Simulation summary

DFT-r2SCAN gives a largely disordered RuZr/a-HfO2 gate stack, interfacial oxygen 2 nm⁻² (remark: a learned potential made the glass) an electrode work function (WF) after interface cleavage of 3.643 eV and a rigid work of separation of 4.001 J/m2. r2SCAN+rVV10 predicts that rock-salt MgO(100) on top of β-Mo2N(001) (remark: carriers leaked into the film; an idealized interface; this method failed its lab check) has an inverse interface capacitance 1/Ci (ions frozen) of 0.6 m²/F and an EOT increase with ions held fixed of 0.2 angstrom. r2SCAN+rVV10 gives trigonal La2O3(0001) on top of TiO2(101) [I41/amd] an ideal work of separation of 1.61 J/m2, a minimum distance across the interface d_min of 1.84 angstrom and an interface dipole Δ of -1.42 eV. r2SCAN+rVV10 gives hexagonal BeO(10-10) on top of orthorhombic Ge2ON2(010) an ideal work of separation of 1.35 J/m2, a minimum distance across the interface d_min of 1.74 angstrom and an interface dipole Δ of -0.93 eV.